Computed values

Task: estimate the r2SCAN result for a neutral Ga vacancy in Fe4NiGa2 (space group R-3m) (28-atom cell, from the pure elements).
Answer: E_f 2.27 eV

Q: What does r²SCAN+SOC give for a neutral Al antisite on the Mg site in Mg₃Y₃PtCuAl (space group P3, no. 143) (supercell size: 27 atoms, reference: pure elements) (remark: doubtful: it includes the strain energy of another functional's geometry)?
A: The E_f is -0.66 eV.

Q: What does LDA give for a neutral Zn antisite on the Pt site in HfPtNiZn (space group F4̄3m, no. 216) (supercell size: 32 atoms, reference: pure elements) (remark: doubtful: it includes the strain energy of another functional's geometry)?
A: The E_f is 1.54 eV.

Q: What does optB88-vdW give for a neutral O interstitial in Sr8BiSb5 (space group I-4) (28-atom cell, from the pure elements) (remark: doubtful: it includes the strain energy of another functional's geometry)?
A: The E_f is -3.06 eV.

Q: What does HSE06 give for a neutral Co vacancy (site 2 of 2) in IrCo₆Ni (space group P6̄m2, no. 187) (supercell size: 24 atoms, reference: pure elements) (remark: doubtful: it includes the strain energy of another functional's geometry)?
A: The E_f is 0.50 eV.

Task: estimate the HSE06 result for a neutral Nb vacancy in Nb₂Mo₃ (space group R3̄m, no. 166) (Nb-rich case, periodic cell with 35 atoms) (remark: doubtful: it includes the strain energy of another functional's geometry).
Answer: E_f 4.98 eV

Q: What does PET-OMat-S (machine-learned potential) give for a neutral Al vacancy (site 2 of 3) in In₂GaAl₃P₆ (space group P3m1, no. 156) (supercell size: 36 atoms, reference: pure elements)?
A: The E_f is 4.61 eV.

Task: estimate the PBEsol result for a neutral O vacancy (site 9 of 12) in BaPdI₄O₁₂ (space group P1, no. 1) (supercell size: 36 atoms, reference: pure elements).
Answer: E_f 1.55 eV

Q: What does SG4 give for a neutral Rh vacancy (next to 4 Mg, 6 Rh and 4 Ti) in MgTi₂Rh₃ (space group P4/mmm, no. 123) (supercell size: 24 atoms, reference: pure elements)?
A: The E_f is 2.39 eV.

Q: What does PET-OMat-S (machine-learned potential) give for a neutral Ru antisite on the Pt site in Ru₂CoPtAl₄ (space group Cmmm, no. 65) (supercell size: 32 atoms, reference: pure elements)?
A: The E_f is 1.02 eV.

Q: What does OFR2 give for a neutral Ag antisite on the Au site (site 1 of 2) in Ba₈Au₅Ag (space group I4̄, no. 82) (supercell size: 28 atoms, reference: pure elements) (remark: doubtful: it includes the strain energy of another functional's geometry)?
A: The E_f is 1.06 eV.

Task: estimate the vdW-DF2 result for neutral H in an interstitial position in KNiAu₃C₆N₆ (space group P312, no. 149) (supercell size: 34 atoms, reference: pure elements) (remark: doubtful: it includes the strain energy of another functional's geometry).
Answer: E_f 1.10 eV

Task: estimate the r2SCAN result for a neutral Rh vacancy (5-fold site) in ZrRh₆Ge₄ (space group P6̄m2, no. 187) (supercell size: 33 atoms, reference: pure elements).
Answer: E_f 1.49 eV

Q: What does PBEsol give for a neutral Ir vacancy (site 3 of 3) in MoIr5Al4 (space group P4/mmm) (40-atom cell, from the pure elements)?
A: The E_f is 1.57 eV.

Task: estimate the r²SCAN+rVV10 result for a neutral O vacancy (site 1 of 6) in ordered Zr₀.₇₅Hf₀.₂₅O₂ (space group Pmm2, no. 25) (supercell size: 24 atoms, reference: pure elements) (remark: doubtful: it includes the strain energy of another functional's geometry).
Answer: E_f 6.68 eV

Task: estimate the HSE06 result for a neutral Zn vacancy in Sc2HfZn6 (space group P6/mmm) (27-atom cell, from the pure elements) (remark: doubtful: it includes the strain energy of another functional's geometry).
Answer: E_f 1.94 eV

Q: What does PET-MAD-S 1.6 (machine-learned potential) give for a neutral N interstitial in Ta₂CN (space group P6̄m2, no. 187) (supercell size: 32 atoms, reference: pure elements)?
A: The E_f is 0.03 eV.

Q: What does r2SCAN give for a neutral Au antisite on the Sn site in Ca₃Au₉Sn₂ (space group C2/m, no. 12) (supercell size: 28 atoms, reference: pure elements)?
A: The E_f is 0.14 eV.

Q: What does SevenNet-0 (machine-learned potential) give for a neutral C antisite on the Mo site in MoSiC₂ (space group R3m, no. 160) (supercell size: 28 atoms, reference: pure elements)?
A: The E_f is 2.68 eV.

Task: estimate the PBEsol result for a neutral Zr vacancy (site 3 of 3) in Zr3TiAs4 (space group P3m1) (32-atom cell, from the pure elements).
Answer: E_f 3.27 eV

Q: What does r²SCAN+SOC give for a neutral Sr vacancy (next to 4 Ag and 3 Ga) in Sr₂AgGa (space group P2₁/m, no. 11) (supercell size: 32 atoms, reference: pure elements) (remark: doubtful: it includes the strain energy of another functional's geometry)?
A: The E_f is 1.97 eV.

Q: What does PBEsol give for a neutral Al vacancy (site 1 of 3) in WAl3 (space group Pmm2) (32-atom cell, Al-rich)?
A: The E_f is 1.23 eV.

Q: What does r2SCAN give for a neutral Co vacancy (site 1 of 2) in Ti₅Co₄Pd (space group P4/mmm, no. 123) (supercell size: 40 atoms, reference: pure elements) (remark: doubtful: it includes the strain energy of another functional's geometry)?
A: The E_f is 1.76 eV.

Q: What does r²SCAN+D3(BJ)-ATM give for a neutral Sn antisite on the Cu site (next to 8 Pd and 4 Sn) in Pd₄Cu₃Sn₂ (space group C2/m, no. 12) (supercell size: 36 atoms, reference: pure elements)?
A: The E_f is 0.74 eV.